fluorite-type platinum dialuminide (Fm-3m) (under biaxial strain of +1.5% in the (110) plane) was studied in PET-OMAD-S (machine-learned potential), where its energy relative to the unstrained structure equals 4.484 meV/atom and its mean biaxial stress (tension positive) equals 2.582 GPa. zinc-blende AlAs (F-43m) (-1.6% uniaxial strain along [001]) was studied in HSE06@PBE, where its calculated bandgap energy equals 1.95 eV. Measurements on unstrained AlAs (F-43m) find a band gap of 2.16 eV (approximate).